DFT results

DFT-PBE gives a neutral Sn vacancy defect in SnGeO<sub>4</sub> in Pnc2 (24-atom cell, μ<sub>i</sub> = μ<sub>i</sub>(pure element)) an E<sub>form</sub> of 10.44 eV.

PET-OMat-S (machine-learned potential) predicts that Mo<sub>2</sub>AlN<sub>3</sub> in R32 has an elastic tensor component C<sub>44</sub> of 113.4 GPa, a max. Γ phonon freq. (computed cell) of 670.9 cm-1, a Poisson's ratio (Hill) of 0.334, a polycrystalline longitudinal sound velocity of 7.754 km/s, an isotropic aggregate V<sub>S</sub> of 3.869 km/s and a Debye temperature (elastic) of 604.7 K.

PET-OMat-S (machine-learned potential) gives Ta incorporated on the Zr sublattice in HfZrN<sub>2</sub> in P4/mmm (doped at 1 in 8, biaxially strained by -0.8% in the (001) plane) a substitution energy of 1.62 eV.

DFT-PBE predicts that a (100) slab of sodium lanthanum titanate in I-42m (thickness t = 10.9 Å) has a calculated band-gap energy of 2.46 eV.

DFT-PBE predicts that a (110) slab of TaRuNiAl in P4mm (thickness t = 4.3 Å) has a mean density of states in a window of roughly ±0.2 eV centred on E<sub>F</sub> of 0.680 states/eV per atom.

PBE+rVV10L gives P incorporated on the Se sublattice (site 4 of 4) in Mo<sub>4</sub>S<sub>3</sub>Se<sub>4</sub>Te in Pm (substituted fraction x = 1/8) (remark: doubtful: it includes the strain energy of another functional's geometry) a substitution energy of 1.18 eV.

AM05 gives the (11-20) surface of Sn2GeSi in R3m (6.4 Å film, hydrogen-capped) an ionization energy of 4.57 eV.

CHGNet 0.3.0 (machine-learned potential) predicts that the (10-10) surface of 6H-ZnS in P63mc (7.8 Å film) has a surface energy of 0.64 J/m².

HSE06@PBE predicts that a (110) film of InP (about 8 Å thick, with Sb for the outermost P) has an ionization energy of 4.52 eV.

DFT-PBEsol gives BiCl<sub>2</sub>F in P4/mmm an atomic volume of 32.4 A^3/atom.

PET-OMAD-S (machine-learned potential) gives PdTeSe in P3m1 an atomic volume of 21.3 A^3/atom.

DFT-PBE predicts that a (010) slab of Al<sub>3</sub>P<sub>2</sub>As in Imm2 (thickness t = 5.9 Å) has a calculated band-gap energy of 0.23 eV.

PBEsol+D3(BJ) predicts that In<sub>3</sub>GaTeSe<sub>3</sub> in Cm (remark: doubtful: the gap is so narrow that the bands may be inverted) has a m<sub>h</sub>* (harmonic average over directions) of 0.091 m₀.

PBE+D3(BJ) predicts that Sn incorporated on the As sublattice in RhAsI in P3m1 (substituted fraction x = 1/9) has a mean density of states in a window of roughly ±0.4 eV centred on E<sub>F</sub> of 0.459 states/eV per atom.

PET-OMat-S (machine-learned potential) predicts that MnFeGe<sub>2</sub> in P2<sub>1</sub> has a bulk modulus B of 120 GPa.

DFT-HSE06 gives Ni<sub>3</sub>SnPbS<sub>2</sub> in R-3m a calculated band-gap energy of 0.00 eV.

DFT-PBEsol predicts that a (11-20) slab of VNbC<sub>2</sub> in P-6m2 (thickness t = 4.4 Å) has an average distance from each atom to its closest neighbor of 1.991 Å, a geometric slab thickness excluding atomic radii of 2.873 Å and a shortest interatomic distance of 1.918 Å.

PET-OMat-S (machine-learned potential) predicts that a (100) slab of LaPt<sub>2</sub>Si<sub>2</sub> in P4/nmm (thickness t = 4.3 Å) has a surface energy of 1.13 J/m².

DFT-PBEsol predicts that a (101) slab of W<sub>4</sub>Mo<sub>3</sub> in I4/mmm (thickness t = 9.3 Å) has a surface energy of 3.99 J/m².

PET-OMat-S+D3(BJ) (machine-learned potential) gives Mg substituting for Sc (site 3 of 3) in ScAlN2 in Cm (1 in 6) a substitution energy of 3.17 eV.

rev-vdW-DF2 gives neutral antisite Nb on the Si sublattice (site 1 of 3) in NbSi<sub>3</sub>C<sub>4</sub> in R3m (32-atom supercell) (remark: doubtful: the average over energy may be far from the value at the Fermi level itself, and can even change the other way) a mean density of states in a window of roughly ±0.4 eV centred on E<sub>F</sub> of 0.323 states/eV per atom.

MACE-MPA-0 (machine-learned potential) predicts that a neutral Se vacancy defect (next to 1 Cu and 3 Ir) in FeCuIr<sub>4</sub>Se<sub>8</sub> in F-43m (28-atom cell, μ<sub>i</sub> = μ<sub>i</sub>(pure element)) (remark: not the ground state) has an E<sub>form</sub> of 2.60 eV.

DFT (LDA) gives the neutral O_i defect in ReW2NbS8 in Pmm2 (24-atom host supercell, chemical potentials taken from the elemental phases) (remark: doubtful: it includes the strain energy of another functional's geometry) an E<sub>form</sub> of 0.14 eV.

DFT-PBE gives a (111) slab of L12 AuCu<sub>3</sub> in Pm-3m (thickness t = 4.3 Å) a mean density of states in a window of roughly ±0.2 eV centred on E<sub>F</sub> of 0.306 states/eV per atom.

DFT-PBEsol gives Si incorporated on the P sublattice (site 1 of 2) in niobium monophosphide in Imm2 (doped at 1 in 18, biaxially strained by +0.75% in the (100) plane) a substitution energy of 1.55 eV.

DFT-PBE gives a neutral Zn self-interstitial in MgZnSe<sub>2</sub> in P3m1 (36-atom cell, μ<sub>i</sub> = μ<sub>i</sub>(pure element)) (remark: doubtful: it includes the strain energy of another functional's geometry) an E<sub>form</sub> of 2.24 eV.

DFT-PBE predicts that In substituting for Ge in Ti2SiGe in Pmmm (1 in 8) has a mean density of states in a window of roughly ±0.4 eV centred on E<sub>F</sub> of 0.640 states/eV per atom.

DFT-r2SCAN gives a (110) slab of CoPtNi in I4mm (thickness t = 9.3 Å) (remark: doubtful: it includes the strain energy of another functional's geometry) a surface energy of 2.22 J/m².

DFT (LDA) predicts that zincblende aluminum monophosphide has a bulk modulus B of 89 GPa. Experimentally, it has a bulk modulus of 95 GPa.

PET-OMAD-S+D3(BJ) (machine-learned potential) gives a neutral W vacancy defect in WMoS<sub>4</sub> in P-3m1 (48-atom cell, μ<sub>i</sub> = μ<sub>i</sub>(pure element)) an E<sub>form</sub> of 6.21 eV.

DFT-PBE gives a neutral B vacancy defect in LaRu<sub>2</sub>Al<sub>2</sub>B in P4/mmm (24-atom cell, μ<sub>i</sub> = μ<sub>i</sub>(pure element)) an E<sub>form</sub> of 1.76 eV.

DFT-r2SCAN predicts that BiScAl<sub>2</sub>O<sub>6</sub> in R3 has an a-axis lattice constant of 5.225 Å and a lattice parameter c of 13.21 Å.